Task: estimate the r2SCAN result for Y₂CSe (P6₃/mmc, no. 194) (temperature: 300).
Answer: largest principal value of the r2SCAN BTE lattice thermal conductivity tensor at 300 K 8.66 W/m-K, Tr(κL)/3 of the isotopically pure material at 300 K (BTE, r2SCAN functional) 8.78 W/m-K, 4ph scattering rate Γ_4ph normalised by the total rate for heat-carrying modes at 300 K (BTE with r2SCAN force constants) 7.3 %, Λ50 at 300 K (phonon BTE, r2SCAN) 21.6 nm, aa component of the lattice thermal conductivity tensor at 300 K (BTE with r2SCAN force constants) 8.66 W/m-K and b-axis κl at T = 300 K obtained by solving the BTE with the r²SCAN functional 8.66 W/m-K

Task: estimate the rev-vdW-DF2 result for Sr₂IrAl (R3m, no. 160).
Answer: calculated density 5.10 g/cm3, E_compound − E_competing phases 21 meV/atom and D(EF) 0.65 per eV per atom

Q: What does r2SCAN give for CaFeOSe (Pnma)?
A: The magnetic moment is 0.0 Bohr magnetons per atom.

Q: What does r2SCAN give for LaNi2P2 (I4/mmm)?
A: The fraction of the positive contribution to thermal expansion canceled by modes with negative Grüneisen parameters at 300 K (r2SCAN) is 11 % and the r2SCAN full-QHA average linear CTE at 300 K is 8.5 10⁻⁶/K.

Task: estimate the r2SCANh result for Ba₃Er₄O₉ (R32, no. 155).
Answer: electronic dielectric constant 3.74, frequency of the softest optical mode at the Brillouin-zone center 20 cm-1 and highest zone-centre phonon wavenumber with the longitudinal-optical (LO) correction 695 cm-1

Experiment gives ZrO2 (P21/c) a static permittivity of 25 (monoclinic).
Q: What does PBE0 give for monoclinic ZrO₂?
A: The ε(0) is 19.

Task: estimate the r2SCAN result for Ca₆RhPt (P3̄1c, no. 163).
Answer: Drude plasma frequency calculated with r2SCAN 2.38 eV, electrical resistivity of a square nanowire 8 nm wide at 300 K (r2SCAN) 68.8 μΩ-cm, electrical resistivity due to phonon scattering at 77 K, calculated with Ziman's formula and the r2SCAN functional 5.25 μΩ-cm, electron mean free time in the Drude model at 300 K 32.3 fs, temperature coefficient of resistivity (TCR) due to electron-phonon scattering at 300 K, calculated with r2SCAN 0.349 % per K and r2SCAN electrical resistivity anisotropy ratio (max/min) 1.11

Q: What does r2SCAN+rVV10 give for the (210) surface of HfMoGe (Pnma, no. 62)?
A: The work function Φ is 4.5 eV.

Task: estimate the r2SCAN result for the (112̄0) surface of Fe₂Co₄GaSi (R3̄m, no. 166).
Answer: E_surf 2.4 J m⁻²

Q: What does r2SCAN give for the (013) surface of Co2NiGe2 (Pmma)?
A: The E_surf is 1.6 J m⁻².

Q: What does r2SCAN give for Cu₂CdSiTeS₃ (Cm, no. 8)?
A: The calculated minimum vertical gap between the valence and conduction bands is 1.08 eV.

Task: estimate the r2SCAN result for Ti₈O₁₃ (R3̄, no. 148).
Answer: minimum Grüneisen parameter of zone-center modes above 50 cm⁻¹ -0.43, mode Grüneisen parameter γi for the highest zone-centre optical mode 1.45, pressure derivative of the highest zone-centre vibrational frequency 5.78 cm⁻¹ per GPa, maximum zone-center phonon frequency without the nonanalytic correction 713 cm-1, ∂ω/∂P (highest-energy Raman-active phonon) 5.78 cm⁻¹ per GPa and bulk modulus K under hydrostatic loading 179 GPa